Computed values

Na2Co2S2Cl in I4/mmm was studied in r2SCAN+rVV10 (remark: the magnetic order is undecided), where its net magnetic moment μ equals 0.71 μ_B/atom.
AcP$_3$O$_9$ in C222$_1$, orthorhombic was studied in r2SCAN0, where its computed band gap equals 8.47 eV.
Fe$_3$Co$_3$Ga$_2$ in Pn$\bar{3}$m, cubic was studied in DFT (PBE), where its mean atomic volume equals 11.7 A^3/atom.
Co$_3$Ni in P6$_3$/mmc, hexagonal (transition: Curie) was studied in PBE linear response, where its Weiss constant θ from linear-response J$_{ij}$ equals 1993 K and its spin-wave bandwidth (linear response) equals 819 meV.
K$_2$VBr$_4$ in Pbam, orthorhombic was studied in DFT (PBE), where its maximum local magnetic moment equals 2.54 μ_B, its net magnetization equals 0.00 T and its lowest energy among non-FM spin configurations, referenced to FM equals 0.0 meV per magnetic atom.
Within DFT (PBE), FePCl8 in F-43m is found to have a formation energy from the elements of -0.74 eV per atom.
Within r2SCAN meta-GGA, LiLaTiO$_4$ in I$\bar{4}$, tetragonal is found to have an optical dielectric constant calculated with r2SCAN of 3.98.
Within r2SCAN+rVV10, Sr4Bi2O in I4/mmm is found to have a computed band gap of 1.22 eV.
Sr$_3$AlSb$_3$ in Pnma, orthorhombic was studied in HSE06 hybrid DFT, where its computed smallest direct gap equals 0.77 eV and its computed band gap including spin-orbit coupling equals 0.59 eV. When Sr3AlSb3 (Cmce) is measured, the band gap is 0.7 eV.
Within DFT (PBE), Cs2SrTl4Bi2 in I4/mmm is found to have a formation energy from the elements of -0.30 eV per atom.
Within DFT (PBE), In$_2$MoO$_4$ in C2/c, monoclinic is found to have a mean atomic volume of 27.4 A^3/atom.
CaMgZnBi$_2$ in P3m1, trigonal was studied in HSE06+D3, where its mean atomic volume equals 26.9 A^3/atom.
Within DFT-LDA, CrCoRu2P2 in Pmn21 is found to have a net magnetic moment μ of 0.00 μ_B/atom.
Cs2PdSe4 in C2/m was studied in r2SCAN+rVV10, where its formation energy from the elements equals -0.86 eV per atom.
Within HSE06 hybrid DFT, wolframite-type MnMoO$_4$ in P2/c, monoclinic is found to have a maximum local magnetic moment of 4.15 μ_B, a net magnetization of 0.00 T and a lowest energy among non-FM spin configurations, referenced to FM of -14 meV per magnetic atom.
Mg$_2$TiGeO$_6$ in R3, rhombohedral was studied in r2SCANh, where its formation energy from the elements equals -2.79 eV per atom.
ScZrGe in Pnma, orthorhombic was studied in r2SCAN meta-GGA, where its formation energy from the elements equals -0.68 eV per atom.
FeOF in Pca21 was studied in r2SCAN+rVV10, where its mean atomic volume equals 10.6 A^3/atom.
Within G₀W₀@r2SCAN, double perovskite Ba$_2$InTaO$_6$ (start: r²SCAN) is found to have a smallest direct quasiparticle gap from G0W0 on top of r2SCAN of 6.42 eV and an energy of the minimum direct gap above E$_g$ in r²SCAN-based G₀W₀ of 0.02 eV.
Within DFT (PBE), AlSbO$_4$ in P2$_1$2$_1$2, orthorhombic is found to have a mean atomic volume of 10.4 A^3/atom.
Gd(OH)3·H2O in P21 was studied in r2SCAN+rVV10, where its D$_{calc}$ equals 4.66 g/cm3 and its cohesive energy of the solid equals 4.52 eV per atom.
Within r2SCAN meta-GGA, LaFe$_3$CoB$_4$ in Pc, monoclinic is found to have a rigidity modulus of 108 GPa and an elastic modulus of 266 GPa.
Within r2SCAN meta-GGA, BaNi(CO$_3$)$_2$ in R$\bar{3}$c, rhombohedral is found to have a net magnetic moment μ of 0.00 μ_B/atom.
Within HSE06 hybrid DFT, NaCu$_3$S$_2$ in P$\bar{4}$2m, tetragonal is found to have a computed smallest direct gap of 2.70 eV, a D$_{calc}$ of 3.46 g/cm3 and an energy relative to competing phases of 49 meV per atom.